Calculated properties

## Nb₃S [C2], tantalum-for-niobium substitution (TaNb) (4-fold site), 1 out of 24
r2SCAN+SOC results
remark: doubtful: it includes the strain energy of another functional's geometry
substitution energy E_sub: 0.38 eV

## (0001) Ti₆Al₂O surface [P3̄m1], 18.5 Å slab
PBEsol results
electron work function: 4.50 eV

## ordered Sn₀.₆Ge₀.₄ [F222], silicon-for-tin substitution (SiSn) (site 2 of 3), 1 out of 18
r²SCAN results
substitution energy E_sub: 0.23 eV

## ordered CsLaS₀.₅Se₁.₅ [P3m1], arsenic-for-selenium substitution (AsSe) (site 2 of 3), x_As = 16.7%
Hartree-Fock results
total magnetization of the cell: 1 μ_B
maximum spin magnetic moment on a single atom: 0.541 μ_B

## (001) Au₂CuSn₄ surface [C2/m], 11.7 Å slab
rev-vdW-DF2 results
density of states within about 0.2 eV of the Fermi energy: 0.390 states/eV per atom

## SC16 gallium monoarsenide
r²SCAN results
lattice parameter a: 6.961 Å

## Sc2C3N6 [C2/m], neutral O interstitial, 33-atom cell, from the pure elements
r2SCAN+rVV10 results
energy of formation: 0.49 eV

## (100) Au₆AgIn₃ surface [P2₁/m], 8.2 Å slab
r²SCAN results
average nearest-neighbor distance ⟨dNN⟩: 2.753 Å
height difference between the highest and lowest nuclei in the film: 7.416 Å
shortest interatomic distance d_min: 2.710 Å